4H-silicon carbide [P63mc], carbon vacancy defect adjacent to magnesium incorporated on the silicon sublattice, h site of C, k site of Si, net magnetization 1 μB in the -1 charge state and 0 μB in the -2 charge state, -1 charge state in a metastable structure by DD-r2SCAN (remark: such values missed their lab check) → Franck-Condon photoionization energy for electron release from charge -2 0.93 eV, photon energy of vertical emission on hole capture at charge -2, if radiative 2.57 eV, optical ionization energy (vertical) for hole detrapping from charge -1 3.47 eV
reaction Ru(dmbd)(CO)3* + O* → Ru(CO)3* + CH3C(CH2)C(CH2)(CH3)O* on Ru(10-11), dmbd: 2,3-dimethylbutadiene by rev-vdW-DF2 (remark: this method missed its lab check; a much lower path may exist) → activation barrier with respect to the separately adsorbed reactants 2.24 eV
electron-impact cracking of C2H5F gas to CH2F⁺ + CH3 + 2e⁻, parent molecule: fluoroethane by CCSD(T)//ωB97X-D3(BJ) → thermochemical threshold at 0 K 12.90 eV
SiH4* → SiH3* + H* on Rh(111) precovered with 4.0 Cl/nm², cell cross-section 1.01 nm^2 by RPBE//rev-vdW-DF2 (remark: any barrier to entering the layer is left out; no saddle was found on the path; further bonds break past the saddle) → E_max(proposed path) − E(gas-phase reactant) 0.24 eV
a-In-Ga-O (cation ratio In:Ga = 1:1), In atom (with a share of the trapped electrons; neighbours O at 2.20, 2.21, 2.24, 2.40 and 2.54 Å; nearest metal Ga at 2.70 Å; 1.65 Å from the defect) at an O vacancy (charge 0; the missing O was bonded to 1 In and 2 Ga; nearest metals Ga at 1.6 Å, In at 1.6 Å, Ga at 2.7 Å, Ga at 3.0 Å and In at 3.2 Å) by HSE06 ΔSCF on r2SCAN geometries (remark: not checked against measurements; a learned potential made the glass) → ΔBE(In 3d) relative to the In mean in the defect-free film -0.51 eV
CoSi(100), Co/Si-terminated: cyclo[CH(SiI2)CHCHCHCH]* → cyclo[CH(SiI)CHCHCHCH]* + I* by harmonic transition-state theory on RPBE//rev-vdW-DF2 → base-10 logarithm of the per-site reverse rate constant in s⁻¹ at 300 °C and unit coverages 8.3
a-In-Ga-O (cation ratio In:Ga = 2:1), O atom (bonded to 2 In and 1 Ga; 3.35 Å from the defect) at an O vacancy holding one H (charge -1; as H on metal; the missing O was bonded to 3 In and 1 Ga; nearest metals In at 1.7 Å, Ga at 2.2 Å, In at 2.2 Å, Ga at 2.5 Å and Ga at 3.5 Å) by HSE06 on r2SCAN geometries (remark: such values missed their lab check; a learned potential made the glass; metals trap two of the electrons, and in HSE06 such forms are almost never as stable as charge +1) → ¹⁷O quadrupole coupling constant (C_Q) 4.80 MHz
α-aluminum oxide [R-3c], carbon in an interstitial position, charge +4, atom: C with 4 O at 1.37 to 1.43 Å and 2 Al at 2.18 to 2.24 Å, part of the defect by r2SCAN ΔSCF (remark: such values missed their lab check; metastable, as the same atoms form a lower defect; less sure, as charge may have moved towards the hole) → C 1s binding energy minus that of carbon substituting for aluminum in charge state +1 2.23 eV, final-state contribution to the C 1s core-level shift relative to C on the Al site in charge state +1 0.25 eV
reaction [ZnCl3(H2O)]⁻ + Cl⁻ ⇌ [ZnCl4]²⁻ + H2O in aqueous solution by r2SCAN-D4/SMD//B3LYP-D4 with 12 explicit outer waters (remark: the same calculation in ωB97M-V/SMD missed its lab check; the method's mean absolute error on like measurements is 1.9 log units) → log K for binding at 25 °C -2.3
B1 Sn3 Zr5 [P63/mcm], after r2SCAN structural relaxation by PBEsol + Boltzmann transport with a constant mean free path (remark: the same calculation in r2SCAN missed its lab check; the mean Hall coefficient's sign depends on the scattering that is assumed; so anisotropic that a polycrystal's value can lie far from the mean) → normal Hall coefficient at 295 K (low field along a, negative for n-type conduction) -1.57 ×10⁻¹⁰ m³/C, low-field ordinary Hall coefficient RH at 295 K for B ∥ c -3.80 ×10⁻¹⁰ m³/C, ordinary ⟨RH⟩ (295 K, B → 0, orientation average) -2.31 ×10⁻¹⁰ m³/C
pyrrole adsorbed on bare Ir(111), coverage 0.98 per nm², intact by rev-vdW-DF2 → shortest C(adsorbate)-Ir(surface) bond length 2.13 Å
hydroxylated monoclinic HfO2(-111) surface (2.3 terminal OH/nm², 2.3 bridging OH/nm²), C atom (in C3H7Cl2Si; bonded to 3 H and C) of reacted Si(nPr)Cl3 (split into C3H7Cl2Si (on Hf and O) and Cl (on Hf)), at a coverage of 0.76/nm² by r2SCAN ΔSCF on r2SCAN+rVV10 geometries (remark: not checked against measurements; other products may be lower) → core-level C 1s binding-energy shift (relative to C bonded to 3 H and C in gaseous Si(nPr)Cl3) -1.30 eV, initial-state part of the C 1s shift (relative to C bonded to 3 H and C in gaseous Si(nPr)Cl3) -0.46 eV, final-state (screening) part of the C 1s shift (relative to C bonded to 3 H and C in gaseous Si(nPr)Cl3) -0.84 eV
tricarbonyl(1,3-cyclohexadiene)ruthenium adsorbed on bare Cu(111), coverage 1.14 per nm², reacted: split into RuC8H8O2 (on Cu) and CO (on Cu), 1 Ru-C bond opened by rev-vdW-DF2 (remark: the same calculation in r2SCAN+rVV10 missed its lab check; other products may be lower) → reactive adsorption energy E_ads vs. gas-phase adsorbate (more negative = stronger binding) -1.37 eV
ZnH(SH) → Zn(SH) + H (gas phase) by r2SCAN-D4//ωB97X-D3(BJ) (remark: not checked against measurements) → BDE at 0 K 3.27 eV
the aqueous cleavage of the Sn-O bond of Sn(OH)3-OGa(OH)2(H2O) (a cluster model of an oxide of In, Ga, Zn or Sn, such as IGZO or ITO) by HF, 3 further explicit waters, etchant at 1 mol/L, a path on which the metal first binds the new group by PBE0-D3(BJ)/SMD//B3LYP-D4 (remark: this method missed its lab check; the metal has fewer neighbors than in many solids, so may react far more easily than its film; the metal may hold too few waters; ωB97M-V's barriers on metals are below measured ones; forms with a further bridge, which can be much lower, were left out) → largest free energy barrier at 25 °C measured from the reactants or any preceding minimum 48.8 kJ/mol, log10 of the pseudo-first-order Eyring rate constant per bond in s⁻¹ at 25 °C and 1 mol/L etchant 4.2
OSG network (SiCOH) of composition Si32C16O48H32 whose bridging units are 25% CH2, reaction Si-C + H2 → Si-H + H-C of one molecule with one Si-C bond, attack at the Si of one SiO1C3 unit, 1.86 Å bond picked for low saddle-point energy, leaving C attached to 2 H and 2 Si at 99°, 107° and 132° to this bond by PBE0-D3(BJ) on r2SCAN+rVV10 geometries (remark: barely checked against measurements; the glass is a bond-switching model; other bonds change too; probably about 0.2 eV too low, to judge by coupled cluster on molecules) → reaction barrier measured from the free molecule and the empty glass 2.67 eV, E_act with respect to the molecule's most favorable state next to the bond 2.68 eV
titanium nitride [Fm-3m], copper incorporated on the nitrogen sublattice, rich limits from the elemental reference phases or the onset of spontaneous vacancy formation, neglecting secondary compound phases by r2SCAN (remark: not checked against measurements) → solution energy of Cu under Ti-rich conditions, relative to bulk Cu 3.51 eV, solution energy of Cu under N-rich conditions, relative to bulk Cu 5.72 eV
β-Si3N4(0001) terminated with 6.0 NH2 and 6.0 NH groups per nm², reaction N-H* + WCl5 → N-WCl4* + HCl (first ligand exchange), periodic surface cell, 1.50 nm² by transition-state theory on HSE06-D3(BJ)//r2SCAN+rVV10 (remark: r2SCAN+rVV10 missed its lab check on barriers; a lower path may exist) → log10(k/s⁻¹) from an intermediate at 100 °C 5.7, log10(k/s⁻¹) from an intermediate at 200 °C 7.1, log10(k/s⁻¹) from an intermediate at 300 °C 8.0, log10(k/s⁻¹) from an intermediate at 400 °C 8.7
InGaZnO4 in the amorphous state, O atom (bonded to 1 In and 2 Ga; 2.73 Å from the defect) at an O vacancy holding one H (charge -1; as H on metal; the missing O was bonded to 1 In, 2 Ga and 1 Zn; nearest metals Zn at 1.8 Å, Ga at 2.2 Å, Ga at 2.4 Å, In at 2.5 Å and Ga at 2.9 Å) by HSE06 on r2SCAN geometries (remark: such values missed their lab check; a learned potential made the glass; it may ionize in a larger cell; metals trap two of the electrons, and in HSE06 such forms are almost never as stable as charge +1; includes a lasting rearrangement of the glass) → ¹⁷O quadrupole coupling constant (C_Q) 5.35 MHz
interstitial Bi in amorphous SiO2, charge state +2, EF at midgap, averaged over the lowest-energy site of each cell by HSE06 on r2SCAN geometries (remark: not checked against measurements; a learned potential made the glass) → solution energy relative to a free Bi atom 1.60 eV
Si(001)-(2×1)-H surface with SB steps (rebonded), reaction BH3(g) + H* → BH2* + H2(g) (exchange with a surface group; the two bonds swap partners) at a surface Si atom that is rebonded to a step, periodic surface cell, 4.73 nm² by RPBE//r2SCAN+rVV10 (remark: not checked against measurements; a higher saddle may lie on the way; other bonds change too; the saddle covers only a later part of the step) → reverse activation energy from the adsorbed products 0.57 eV
adsorbed CH2CCHCCH2 on Al-terminated θ-CuAl2(001) by rev-vdW-DF2 (remark: this method missed its lab check) → reaction energy of formation from gaseous CH4 and gaseous H2 5.14 eV
the reaction C2H2* → CHC* + H* on Mo(110) precovered with 10.7 O per nm², 1.12 nm² cell by optB88-vdW//rev-vdW-DF2 (remark: not checked against measurements; the layer rearranges into a lower form than its reference; the layer has a lower arrangement that the search missed) → ΔE_rxn (species adsorbed separately) 0.65 eV
Cr + Sn system (two neutral atoms in free space), lowest electronic state found, head-on collision, vs. center-of-mass energy by scalar-relativistic MP2 (remark: not checked against measurements) → distance of closest approach r0 at E = 1000 eV 0.610 Å, distance of closest approach r0 at E = 3000 eV 0.4302 Å